DFT results

* Cd8Zn23FeTe32 (P-42m): r2SCAN+rVV10 (remark: the magnetic order is undecided) magnetic moment 0.00 μ_B/atom
* Sc₄SiSe₃ (I4/mmm), (100) surface plane: r²SCAN electron work function 3.26 eV
* Pr₃P₂ (R3̄m), (0001) surface plane: r2SCAN+D4 γ_surf 0.63 J/m²
* bcc Fe (Im3̄m), (110) surface plane: r²SCAN γ_surf 2.52 J/m² [lab value: Fe (Im-3m): mean surface energy 1.95 J/m² (in ultra high vacuum or helium)]
* ScHf6N8 (Fm-3m): r²SCAN density 11.30 g/cm^3, formation energy ΔE_cp relative to the most competing phases 28 meV/atom, cohesive energy per atom 7.29 eV/atom, DOS at E_F 0.12 per eV per atom
* Sn₂O₃ (R3̄): vdW-DF-cx formation energy per atom -1.55 eV/atom
* La2AgSe (Cmcm), (010) surface: r²SCAN γ_surf 0.59 J/m²
* AlB2-type CaGa2 (P6/mmm): r²SCAN density 4.35 g/cm^3, formation energy ΔE_cp relative to the most competing phases 20 meV/atom, cohesive energy per atom 3.17 eV/atom, DOS at E_F 0.45 per eV per atom